{"compound": "SrCdZnAs2", "space_group": "P3m1", "system": "+2% biaxial strain in the (0001) plane", "method": "HSE06 hybrid DFT", "theoretical lowest direct band-gap energy E_dir [eV]": 0.701}
{"compound": "VOS", "space_group": "Pmn21", "method": "MACE-MPA-0 (machine-learned potential)", "remark": "doubtful: it relaxed to a cell whose proportions differ from the given one's by over 8%; without LO-TO splitting", "highest optical phonon frequency at Γ [cm-1]": 358}
{"compound": "Hf3Co3Ge2Si", "space_group": "P-6", "method": "GGA-PBEsol", "net magnetization [μB/atom]": 0.03}
{"compound": "AgSbO2", "space_group": "P4mm", "method": "SevenNet-l3i5+D3(BJ) (machine-learned potential)", "remark": "without LO-TO splitting", "highest optical phonon frequency at Γ [cm-1]": 530}